{"formula": "Nb₈TaTi₂", "sg": "C2/m", "xc": "r2SCAN", "field gradient Vzz (Ti) [×10²¹ V/m²]": 0.43, "field gradient's asymmetry (Ti)": 0.32, "quadrupole coupling size (Ti) [MHz]": 2.56, "highest NQR line (Ti) [MHz]": 0.542, "field gradient Vzz (Ta) [×10²¹ V/m²]": 2.31, "field gradient's asymmetry (Ta)": 0.52}
{"formula": "Fe₈LaSr₇O₂₄", "sg": "Pm3̄m", "xc": "r²SCAN+U", "shear modulus [GPa]": 99.9, "Young's modulus [GPa]": 250, "Poisson ratio": 0.25, "density [g/cm³]": 5.71, "hydrostatic bulk modulus [GPa]": 169, "universal anisotropy index": 0.08}